Computed values

[B2GP-PLYP-D3(BJ)//ωB97X-D3(BJ)] gaseous Ru(EtCp), name: (ethylcyclopentadienyl)ruthenium (remark: not checked against measurements): adiabatic ionization energy = 5.38 eV, vertical electron affinity = 0.48 eV
[r²SCAN on HSE06 geometries] alpha-Al2O3 (R-3c), vacancy of Al, charge 0, spin 3/2, about C3 symmetry, nucleus: O with 4 Al at 1.86 to 2.08 Å, 2.29 Å from the atom with the most spin, mean of 3 alike (remark: the ground state is unsure): quadrupole coupling eQVzz/h of ¹⁷O = 3.32 MHz, net spin on the atom (in its Voronoi cell) = 0.146 electrons
[r²SCAN with HSE06 band edges] diamond cubic silicon (Fd-3m, cubic), F_{i}, Δμi = 0 for all elements, relative to the elemental phases (remark: a lower state may be missing; not checked against measurements): formation energy with Fermi level in mid gap = -1.82 eV, most stable charge with Fermi level in mid gap = 1 e
[PBEsol + dilute-defect thermodynamics] cubic LuAl3 (Pm-3m, cubic), Lu_{Al} (remark: not checked against measurements): effective formation energy at low temperature (stoichiometric crystal) = 2.12 eV
[HSE06 on r²SCAN geometries] underdense amorphous InGaZnO4 of density 5.53 g/cm³, Zn atom (bonded to 4 O; 2.77 Å from the defect) at an O vacancy (charge +2; the missing O was bonded to 2 In and 1 Zn; nearest metals Zn at 2.8 Å, In at 2.9 Å, Zn at 3.2 Å, In at 3.3 Å and Ga at 3.6 Å) (remark: such values missed their lab check; a learned potential made the glass): quadrupole coupling C_Q of ⁶⁷Zn = 30.0 MHz
[PBE0-D3(BJ)/SMD//B3LYP-D4 with 12 explicit outer waters] acid-base equilibrium VO(H3SiO4)(OH)(H2O)3⁺ = VO(H3SiO4)(OH)2⁰ + 2 H2O + H⁺ in aqueous medium, ligand, in any protonation state: silicate (remark: the same calculation in ωB97M-V/SMD missed its lab check; the method's mean absolute error on like measurements is 2.2 log units): pKa at 25 °C = -9.6
[HSE06] zinc-blende gallium phosphide, P_{i}, most favourable atomic arrangement for each defect charge (remark: not checked against measurements): relaxation volume (charge -1, Fermi level at the valence band top) = 22.0 Å³, relaxation volume (charge -1, Fermi level at the conduction band bottom) = 25.2 Å³, slope of the formation energy with tensile biaxial strain in the (001) plane (charge -1, Fermi level at the valence band top, minimum over orientations) = -219 meV/%, slope of the formation energy with tensile biaxial strain in the (001) plane (charge -1, Fermi level at the valence band top, maximum over orientations) = -35 meV/%, slope of the formation energy with tensile strain under uniaxial stress along [110] (charge -1, Fermi level at the valence band top, minimum over orientations) = -107 meV/%, slope of the formation energy with tensile strain under uniaxial stress along [110] (charge -1, Fermi level at the valence band top, maximum over orientations) = -17 meV/%
[r²SCAN on r²SCAN+rVV10 geometries] Ru(0001) surface with a 1/4 ML p(2×2) oxygen adlayer in hcp hollow sites, C atom (bonded to 3 H and C) of intact adsorbed butanal, 0.99 nm⁻² coverage: Bader charge of C (ground state) = 0.05 e, Bader charge of C (with the core hole, counting its charge) = -1.09 e, adsorbate's gain of Bader electrons with the core hole (which overstates the charge transfer) = 0.39
[r²SCAN molecular dynamics] clean Pt(111), one impact of a neutral 14.3 eV Xe atom, incidence angle 45° from the surface normal, impact parameters 0.89 and 1.11 Å to two top-layer Pt atoms, slab at 0 K, depth measured from the topmost host atom, positive inward (remark: one trajectory, not a mean): kinetic energy of the slab (at 1.3 fs) = 0.00 eV, kinetic energy of the slab (at 16.5 fs) = 0.00 eV, kinetic energy of the slab (at 30.6 fs) = 0.00 eV, kinetic energy of the slab (at 44.8 fs) = 0.00 eV, kinetic energy of the slab (at 59 fs) = 0.01 eV, kinetic energy of the slab (at 73.7 fs) = 0.10 eV
[r²SCAN-D4/SMD//B3LYP-D4 with 12 explicit outer waters] displacement of 2 H2O from [Pb(H2O)6]²⁺(aq) by H2PO4⁻(aq) to form [Pb(H2PO4)(H2O)4]⁺(aq), ligand, in any protonation state: phosphate (remark: the same calculation in ωB97M-V/SMD missed its lab check; the method's mean absolute error on like measurements is 1.9 log units): log10 of the binding constant at 25 °C = 1.7
[LAK on r²SCAN geometries] 3C-SiC (F-43m) with As on 1.56% of the Si sites (7.6×10²⁰ cm⁻³), periodic array of neutral dopants, at the undoped r2SCAN lattice, no spin-orbit coupling (remark: not checked against measurements): Fermi level above the conduction band edge (undoped host with as many electrons in jellium) = 0.411 eV
[PBEsol] Ta_5 on 2D hexagonal BN (monolayer), not reacted with the substrate (remark: the same calculation in r2SCAN+rVV10 missed its lab check): energy of the heaped or upright form less the flat-lying form = -0.94 eV
[a collision-limit estimate on PBE0-D3(BJ)] gas-phase reaction Si(iPr)F3 → SiF3 + iPr (remark: not checked against measurements): log10 of an upper bound on the high-pressure rate constant in s⁻¹ (200 °C) = -21.4, log10 of an upper bound on the high-pressure rate constant in s⁻¹ (300 °C) = -14.2, log10 of an upper bound on the high-pressure rate constant in s⁻¹ (400 °C) = -9.2
[ωB97X-D3(BJ)] intermediate of the gas-phase silylation Ru(MeCp)2 + SiH4 → Ru(MeCp)(SiH3) + MeCpH, singlet, whose only reacting bonds are the old Ru-C and the new Ru-Si; MeCpH: 1-methylcyclopentadiene: entropy at 298 K and 1 bar relative to the separated reactants = -130.8 J/(mol K), Ru-H distance (additional bond between the two reactants) = 1.58 Å, Ru-H Mayer bond order (additional bond between the two reactants) = 0.75, total Hirshfeld charge on the first reactant's atoms = 0.23 e
[PW6B95-D3(BJ)//ωB97X-D3(BJ)] gas-phase reaction HfCl4 + Si(OCH3)(OSiH3)3 → Hf(OSi(OSiH3)3)Cl3 + CH3Cl, second reactant: a molecular model of a methoxy group; surface modeled: silica (remark: not checked against measurements; another of the model's groups binds in the highest saddle, which may lie too low): activation enthalpy at 298 K (from separated reactants, singlet path) = 119.1 kJ/mol
[ωB97M-V/SMD//B3LYP-D4 with no outer waters] the aqueous conversion of [Al(C10H12N2O8)]⁻ (distorted octahedral, singlet, ligand bound by 2 amine N and 4 carboxyl O) to [Al(C10H12N2O8)(H2O)]⁻ (octahedral, singlet, ligand bound by 2 amine N and 3 carboxyl O), balanced by liquid water; ligand, in any protonation state: ethylenediaminetetraacetate (remark: not checked against measurements): standard Gibbs energy change at 25 °C = 25.8 kJ/mol
[r²SCAN+rVV10 + transition-state theory with a kT/h prefactor] Si dangling bond with two Si and one O back bonds near the Si(001)/HfO2 interface, 0.4 Å into the Si from interface 1, the upper (001) face of Si against HfO2, total charge 0, reaction: Si• + HF → Si-F + H (remark: one path at one site in one model; the released atom ends up bonded, not free; an end point may not be fully relaxed; more than one step, with one saddle converged; the reactants have a lower arrangement; not checked against measurements): log10 of the zero-point-corrected forward rate per second (at 125 °C) = 10.4, log10 of the zero-point-corrected forward rate per second (at 400 °C) = 11.6
[optB86b-vdW] a parallel bilayer of WS2 sliding from AbA BcB to AbA CaC stacking, under a vertical pressure of 1 GPa, sites lettered from the bottom, anions in capitals (remark: not checked against measurements): lattice constant (fixed at the lone layer's) = 3.168 Å, change in the electrostatic potential step (vacuum above minus below) = 145.9 mV, switchable 2D polarization (half the magnitude of the change in the vertical dipole per area) = 0.646 pC/m, 2D elastic constant C11 of one layer = 151.2 N/m, 2D elastic constant C12 of one layer = 31.5 N/m
[ωB97M-V/SMD//B3LYP-D4] the aqueous cleavage of the Si-Ge bond of Si(OSiH3)3-GeH3 (a cluster model of SiGe under its native oxide) by HF2⁻, 3 further explicit waters, etchant at 1 mol/L, associative path (remark: this method missed its lab check; the change with temperature is unreliable; B3LYP-D4 and ωB97M-V disagree, so the saddle may be misplaced; ωB97M-V's barriers for Ge and SiGe are far above those from measured etch rates): Gibbs energy barrier at 80 °C (largest rise from the reactants or any minimum reached first) = 71.4 kJ/mol, log10 of the Eyring rate per bond in s⁻¹ (80 °C, 1 mol/L of etchant) = 2.3
[r2SCAN] single C atom inserted into amorphous WSi2, in one cell, at the most stable site, with nearby atoms Si 1.89, Si 1.91, Si 1.91, W 2.14, W 2.15 Å away (remark: a learned potential made the glass): Bader charge of C = -2.37 e, rough partial volume of C = 6.7 Å³, largest displacement of a host atom (one of Si) = 0.29 Å
[transition-state theory on rev-vdW-DF2//r²SCAN+rVV10] otherwise H-terminated Si(001)-(2×1), reaction Si3H8(g) → Si2H5* + SiH3* (dissociative adsorption; Si2H5 goes to the Ge atom and SiH3 to the Si atom) at the two atoms of one dimer (bare Si and bare Ge), 2.36 nm² slab cell (remark: r2SCAN+rVV10 missed its lab check on barriers): log10 of the rate of crossing the barrier in s⁻¹ (from the gas at 1 Torr, per free site, 400 °C) = 1.2, log10 of the rate of crossing the barrier in s⁻¹ (from the gas at 1 Torr, per free site, 600 °C) = 1.1, log10 of the rate of crossing the barrier in s⁻¹ (from the gas at 1 Torr, per free site, 800 °C) = 1.0, log10 of the rate of crossing the barrier in s⁻¹ (from the gas at 1 Torr, per free site, 1000 °C) = 1.0, log10 of the rate constant of crossing the barrier in s⁻¹ (from the adsorbed state, 400 °C) = 9.5, log10 of the rate constant of crossing the barrier in s⁻¹ (from the adsorbed state, 600 °C) = 10.2
[r²SCAN+rVV10] clean Al(111), Cl atom (bonded to Hf, and to Al of the surface; one of 2 alike) of intact adsorbed HfCl4, 0.91 nm⁻² coverage: bond length Cl-Hf = 2.54 Å, bond length Cl-Al (to the surface) = 2.38 Å, height above the adsorbate-free surface's top heavy atom = 2.7 Å
[PBEsol on r²SCAN+rVV10 geometries] freestanding (101)-oriented tetragonal HfO2 (P42/nmc) thin film with a thickness of 6 cation layers, indexed on a 3.6 × 3.6 × 5.2 Å cell, bare, doped with 1 Ce for Hf per 45 Å² cell, dopants in the middle layers (remark: not checked against measurements): solution energy (taking up fluorite CeO2 and giving off monoclinic HfO2) = 0.320 eV per Ce, magnitude of the change on doping in the vacuum-level step = 0.01 eV
[optB88-vdW//rev-vdW-DF2] AlBr2I* on Al/Sc-terminated Al3Sc(111) (remark: the same calculation in rev-vdW-DF2 missed its lab check; some starts fell apart, so it may be short-lived): adsorption energy (negative if bound) = -2.29 eV, formation energy (against Al(s), HBr(g), HI(g) and H2(g)) = -5.45 eV